Relaxed structures from a DFT study of cyclo[CCHCHCHCH] adsorbed on Al-terminated NiAl(100)

They can include metastable forms and reference structures, such as a clean host or a free molecule. Learned potentials proposed many of the starting structures, and made any amorphous part.

A slab (Al48C5H4Ni36), relaxed in rev-vdW-DF2 with the first 48 atoms held:
93
Lattice="10.3862 0 0 -3.9947 9.5872 0 0 0 25" pbc="T T F"
Al 1.997 0.4 6
Al 5.992 1.198 6
Al -0.399 1.997 6
Al 3.595 2.796 6
Al 7.59 3.595 6
Al 1.198 4.394 6
Al 5.193 5.193 6
Al -1.198 5.992 6
Al 2.796 6.791 6
Al 6.791 7.59 6
Al 0.399 8.389 6
Al 4.394 9.188 6
Ni 0 0 7.44
Ni 3.995 0.799 7.44
Ni 7.989 1.598 7.44
Ni 1.598 2.397 7.44
Ni 5.593 3.196 7.44
Ni -0.799 3.995 7.44
Ni 3.196 4.794 7.44
Ni 7.19 5.593 7.44
Ni 0.799 6.392 7.44
Ni 4.794 7.19 7.44
Ni -1.598 7.989 7.44
Ni 2.397 8.788 7.44
Al 1.997 0.4 8.881
Al 5.992 1.198 8.881
Al -0.399 1.997 8.881
Al 3.595 2.796 8.881
Al 7.59 3.595 8.881
Al 1.198 4.394 8.881
Al 5.193 5.193 8.881
Al -1.198 5.992 8.881
Al 2.796 6.791 8.881
Al 6.791 7.59 8.881
Al 0.399 8.389 8.881
Al 4.394 9.188 8.881
Ni 0 0 10.321
Ni 3.995 0.799 10.321
Ni 7.989 1.598 10.321
Ni 1.598 2.397 10.321
Ni 5.593 3.196 10.321
Ni -0.799 3.995 10.321
Ni 3.196 4.794 10.321
Ni 7.19 5.593 10.321
Ni 0.799 6.392 10.321
Ni 4.794 7.19 10.321
Ni -1.598 7.989 10.321
Ni 2.397 8.788 10.321
Al 2.822 6.785 11.744
Al 1.997 0.411 11.79
Al 5.977 1.184 11.756
Al -0.391 2.021 11.758
Al 3.593 2.779 11.789
Al 7.595 3.611 11.758
Al 1.203 4.377 11.753
Al 5.201 5.19 11.782
Al -1.213 5.999 11.776
Al 6.788 7.591 11.781
Al 0.388 8.402 11.75
Al 4.388 9.173 11.753
Ni 7.982 1.594 13.146
Ni 0.822 6.395 13.134
Ni 10.341 0.04 13.182
Ni 5.625 3.157 13.196
Ni 2.389 8.76 13.239
Ni 3.994 0.765 13.318
Ni 1.592 2.423 13.326
Ni -0.793 4.045 13.263
Ni 3.192 4.781 13.269
Ni 7.184 5.605 13.299
Ni 4.804 7.184 13.286
Ni -1.584 7.98 13.283
Al 1.941 0.399 14.624
Al 6.029 1.182 14.609
Al -0.454 2.012 14.595
Al 3.639 2.785 14.638
Al 7.595 3.55 14.598
Al 1.187 4.466 14.591
Al 5.209 5.144 14.625
Al 2.825 6.787 14.584
Al 6.77 7.655 14.624
Al 0.423 8.318 14.587
Al 4.38 9.223 14.603
Al -1.29 5.981 14.711
C -0.146 6.206 16.352
C 0.882 5.238 16.64
C 0.437 7.491 16.639
H 0.663 4.193 16.897
H -0.162 8.377 16.887
C 2.078 5.936 17.071
C 1.808 7.303 17.071
H 3.002 5.471 17.413
H 2.485 8.085 17.41

A slab (Al48C5H4Ni36), relaxed in rev-vdW-DF2 with the first 48 atoms held:
93
Lattice="10.3862 0 0 -3.9947 9.5872 0 0 0 25" pbc="T T F"
Al 1.997 0.4 6
Al 5.992 1.198 6
Al -0.399 1.997 6
Al 3.595 2.796 6
Al 7.59 3.595 6
Al 1.198 4.394 6
Al 5.193 5.193 6
Al -1.198 5.992 6
Al 2.796 6.791 6
Al 6.791 7.59 6
Al 0.399 8.389 6
Al 4.394 9.188 6
Ni 0 0 7.44
Ni 3.995 0.799 7.44
Ni 7.989 1.598 7.44
Ni 1.598 2.397 7.44
Ni 5.593 3.196 7.44
Ni -0.799 3.995 7.44
Ni 3.196 4.794 7.44
Ni 7.19 5.593 7.44
Ni 0.799 6.392 7.44
Ni 4.794 7.19 7.44
Ni -1.598 7.989 7.44
Ni 2.397 8.788 7.44
Al 1.997 0.4 8.881
Al 5.992 1.198 8.881
Al -0.399 1.997 8.881
Al 3.595 2.796 8.881
Al 7.59 3.595 8.881
Al 1.198 4.394 8.881
Al 5.193 5.193 8.881
Al -1.198 5.992 8.881
Al 2.796 6.791 8.881
Al 6.791 7.59 8.881
Al 0.399 8.389 8.881
Al 4.394 9.188 8.881
Ni 0 0 10.321
Ni 3.995 0.799 10.321
Ni 7.989 1.598 10.321
Ni 1.598 2.397 10.321
Ni 5.593 3.196 10.321
Ni -0.799 3.995 10.321
Ni 3.196 4.794 10.321
Ni 7.19 5.593 10.321
Ni 0.799 6.392 10.321
Ni 4.794 7.19 10.321
Ni -1.598 7.989 10.321
Ni 2.397 8.788 10.321
Al 3.622 2.791 11.743
Al 1.187 4.408 11.749
Al 2.002 0.382 11.753
Al 6 1.196 11.782
Al -0.414 2.004 11.776
Al 7.587 3.597 11.78
Al 5.187 5.179 11.753
Al -1.199 6.004 11.789
Al 2.781 6.777 11.755
Al 6.8 7.614 11.758
Al 0.397 8.372 11.789
Al 4.399 9.204 11.758
Ni 1.621 2.401 13.133
Ni 4.786 7.188 13.144
Ni 3.189 4.767 13.238
Ni 7.146 5.634 13.183
Ni 2.429 8.75 13.196
Ni 0.006 0.051 13.264
Ni 3.992 0.786 13.268
Ni 7.984 1.61 13.299
Ni 5.604 3.19 13.286
Ni -0.785 3.986 13.281
Ni 0.799 6.359 13.316
Ni -1.604 8.015 13.327
Al 1.987 0.473 14.588
Al 6.009 1.15 14.625
Al 3.623 2.793 14.582
Al 7.57 3.661 14.624
Al 1.222 4.326 14.583
Al 5.179 5.23 14.603
Al -1.253 5.991 14.624
Al 2.833 6.776 14.609
Al 6.736 7.605 14.595
Al 0.444 8.378 14.638
Al 4.4 9.143 14.598
Al -0.49 1.989 14.71
C 0.654 2.219 16.35
C 1.683 1.252 16.639
C 1.239 3.505 16.633
H 1.466 0.206 16.893
H 0.64 4.391 16.883
C 2.88 1.95 17.064
C 2.61 3.317 17.061
H 3.804 1.484 17.405
H 3.289 4.1 17.399

A slab (Al48C5H4Ni36), relaxed in rev-vdW-DF2 with the first 48 atoms held:
93
Lattice="10.3862 0 0 -3.9947 9.5872 0 0 0 25" pbc="T T F"
Al 1.997 0.4 6
Al 5.992 1.198 6
Al -0.399 1.997 6
Al 3.595 2.796 6
Al 7.59 3.595 6
Al 1.198 4.394 6
Al 5.193 5.193 6
Al -1.198 5.992 6
Al 2.796 6.791 6
Al 6.791 7.59 6
Al 0.399 8.389 6
Al 4.394 9.188 6
Ni 0 0 7.44
Ni 3.995 0.799 7.44
Ni 7.989 1.598 7.44
Ni 1.598 2.397 7.44
Ni 5.593 3.196 7.44
Ni -0.799 3.995 7.44
Ni 3.196 4.794 7.44
Ni 7.19 5.593 7.44
Ni 0.799 6.392 7.44
Ni 4.794 7.19 7.44
Ni -1.598 7.989 7.44
Ni 2.397 8.788 7.44
Al 1.997 0.4 8.881
Al 5.992 1.198 8.881
Al -0.399 1.997 8.881
Al 3.595 2.796 8.881
Al 7.59 3.595 8.881
Al 1.198 4.394 8.881
Al 5.193 5.193 8.881
Al -1.198 5.992 8.881
Al 2.796 6.791 8.881
Al 6.791 7.59 8.881
Al 0.399 8.389 8.881
Al 4.394 9.188 8.881
Ni 0 0 10.321
Ni 3.995 0.799 10.321
Ni 7.989 1.598 10.321
Ni 1.598 2.397 10.321
Ni 5.593 3.196 10.321
Ni -0.799 3.995 10.321
Ni 3.196 4.794 10.321
Ni 7.19 5.593 10.321
Ni 0.799 6.392 10.321
Ni 4.794 7.19 10.321
Ni -1.598 7.989 10.321
Ni 2.397 8.788 10.321
Al 5.998 1.175 11.728
Al 2.791 6.76 11.743
Al 2 0.434 11.792
Al -0.361 2.018 11.809
Al 3.577 2.793 11.778
Al 7.63 3.603 11.776
Al 1.177 4.376 11.806
Al 5.198 5.198 11.755
Al -1.227 5.976 11.778
Al 6.788 7.573 11.771
Al 0.374 8.422 11.757
Al 4.406 9.197 11.772
Ni 5.626 3.162 13.083
Ni 2.401 8.713 13.138
Ni 3.214 4.775 13.234
Ni 0.732 6.433 13.162
Ni -1.609 8.012 13.225
Ni 6.4 9.563 13.204
Ni 8.034 1.638 13.294
Ni 7.159 5.546 13.337
Ni 4.756 7.187 13.268
Ni 3.962 0.884 13.354
Ni -0.812 3.99 13.404
Ni 1.711 2.464 13.455
Al 6.034 1.088 14.457
Al -0.354 1.957 14.646
Al 5.163 5.211 14.588
Al -1.214 6.038 14.625
Al 2.728 6.793 14.584
Al 6.782 7.593 14.608
Al 0.401 8.403 14.592
Al 4.385 9.174 14.626
Al 1.975 0.38 14.652
Al 7.498 3.572 14.71
Al 1.216 4.5 14.656
Al 3.783 2.886 14.79
C 4.987 3.746 16.252
C 6.382 3.326 16.593
H 6.615 2.257 16.719
C 4.824 4.975 16.951
H 3.903 5.564 16.955
C 6.9 4.269 17.56
C 5.982 5.283 17.737
H 7.878 4.194 18.035
H 6.111 6.178 18.344
